First-principles data

## ordered Ta₀.₅Nb₀.₅N [Pmma, orthorhombic]
DFT-r2SCAN results
lattice constant a: 5.608 Å
lattice constant b: 2.961 Å
lattice constant c: 5.130 Å
density: 11.77 g/cm³
mean distance to the nearest neighbour: 2.208 Å
shortest distance from Ta to its first shell of neighbours: 2.205 Å

## ordered AlP₀.₆As₀.₄ [R3m, rhombohedral]
MACE-MPA-0 (machine-learned potential) results
volume: 21.7 Å³/atom

## ZnSiN₂ [P6̄m2, hexagonal]
DFT (LDA) results
lowest optical phonon at the zone centre (negative if imaginary): -221.2 cm⁻¹

## Sc₃Ru₂ [P6₃/m, hexagonal]
DFT-r2SCAN results
density: 5.682 g/cm³
mean distance to the nearest neighbour: 2.630 Å
lattice constant a: 7.028 Å
lattice constant c: 4.605 Å
mean distance from the Sc site to its 13 nearest neighbours: 3.141 Å

## Mo₃Sb₂ [R3̄m, rhombohedral], at 9 GPa
DFT-PBE results
density of states within about 0.2 eV of the Fermi level: 0.773 states/eV per atom

## HfVNi₂ [P4/mmm, tetragonal]
DFT-PBEsol results
remark: without LO-TO splitting
highest zone-center phonon: 235 cm-1

## NbW₂MoSe₈ [Imm2, orthorhombic], (010) plane strained biaxially by +0.75%
optB88-vdW results
remark: doubtful
density of states within about 0.4 eV of the Fermi level: 0.280 states/eV per atom

## FePd₆Au [P4/mmm, tetragonal]
PET-OMat-S (machine-learned potential) results
formation energy: -0.10 eV/atom

## Hf4CN3 [I4/mmm], at 12 GPa
DFT-r2SCAN results
density of states within about 0.2 eV of the Fermi level: 0.236 states/eV per atom

## AlGaHfMoO₈ [Cm, monoclinic]
DFT-r2SCAN results
shortest distance from Mo to its first shell of neighbours: 1.766 Å
longest distance from Mo to its first shell of neighbours: 2.167 Å

## IrIn₆Sn₂O₈ [Fm3̄m, cubic]
DFT-PBE results
density: 7.353 g/cm³
mean distance to the nearest neighbour: 2.182 Å
lattice constant a: 10.40 Å
mean distance from the Sn site to its 4 nearest neighbours: 2.057 Å

## RuCo₂NiSi₈ [R3m, rhombohedral]
MACE-MPA-0 (machine-learned potential) results
lowest optical phonon at the zone centre (negative if imaginary): 67.57 cm⁻¹

## ScGaSnO₅ [P2/m, monoclinic]
DFT-PBEsol results
electron effective mass: 0.34 m_e

## MoC [P6₃/mmc, hexagonal]
DFT (LDA) results
density: 8.831 g/cm³
mean distance to the nearest neighbour: 2.183 Å
lattice constant a: 2.877 Å
lattice constant c: 5.662 Å
mean distance from the C site to its 6 nearest neighbours: 2.183 Å
experiment: MoC (hexagonal): density 9150 kg/m³

## CoPd [P6̄m2, hexagonal], under uniaxial strain of +0.75% in the [0001] direction
DFT-PBEsol results
volume: 12.8 Å³/atom

## NiHgF₃ [Pm3̄m, cubic], spin-unpolarized
DFT-PBEsol results
remark: doubtful
density of states within about 0.4 eV of the Fermi level: 0.753 states/eV per atom
energy relative to the ferromagnetic start: 199.1 meV per Ni atom